DFT results

Within r2SCAN+rVV10, CaY6ZrCON6 in #123 is found to have a magnetic moment of 0.00 μB per atom. Within PBEsol, Cs3Pt2Cu in R-3c is found to have a magnetic moment of 0.00 μB per atom. RhBe in Pm-3m was studied in r2SCAN, where its magnetic moment equals 0.00 μB per atom. Li5MgNbN4 in #59 was studied in r2SCAN, where its magnetic moment equals 0.00 μB per atom. DyICl2 in #12 was studied in r2SCAN+rVV10 (remark: 4f moments left out), where its magnetic moment equals 0.00 μB per atom. Within r2SCAN+rVV10, KTl3In4Te8 in #89 is found to have a magnetic moment of 0.00 μB per atom. ZnGa2GeAs4 in #82 was studied in r2SCAN, where its magnetic moment equals 0.00 μB per atom. Within r2SCAN+rVV10, Na3TeF in #221 is found to have a magnetic moment of 0.00 μB per atom.